Calculated properties

We ran r2SCAN+rVV10 on the etch step (*Si)2(*SiF)Si• + CH3Cl(g) → (*Si)2(*SiF)SiCl + CH3(g) (the dangling bond taking Cl from CH3Cl) on F-Si(100) surface (2×1, 1 F on each dimer atom) (1.18 nm² cell) (remark: this method missed its lab check on barriers; semilocal DFT tends to lower or remove radicals' barriers) and found that its activation energy Ea with respect to the adsorbed reactant state is 0.31 eV, its ΔETS vs. isolated reactants is -0.08 eV, its backward barrier from the surface-bound products is 0.55 eV and its maximum energy increase from any state to any later state along the reaction path, counting desorption is 0.31 eV.
When the etch step (*O)SiF3 + HF(g) + NH3(g) → *OH + NH3(g) + SiF4(g) (HF breaking the last Si-O back bond, with NH3 as the proton's relay; once the site has reacted with 2 HF) on amorphous SiO₂ surface with 4.1 OH nm⁻² (at a site where one Si atom starts bonded to F at 1.56, F at 1.57, F at 1.57, O at 1.60 Å, 1.45 nm² cell) is calculated with rev-vdW-DF2//r2SCAN+rVV10 (remark: r2SCAN+rVV10 missed its lab check on barriers; one patch of a glass that a learned potential made; one site of one small amorphous model; the surface is metastable, as it has a lower form), the E_act relative to an intermediate state is 0.50 eV, the ΔETS (relative to the separated reactants) is -1.00 eV, the barrier for the reverse step, starting from an intermediate is 0.50 eV and the highest overall barrier between any state and a later state, with the desorption step counted is 1.24 eV.